monoclinic Mg3Ni4Si3 (space group Pm, No. 6)
functional: SevenNet-0 (machine-learned potential)
remark: without LO-TO splitting
ω_max(Γ): 399 cm⁻¹

cubic Laves phase yttrium dialuminide
functional: PBEsol
volume: 20 A^3/atom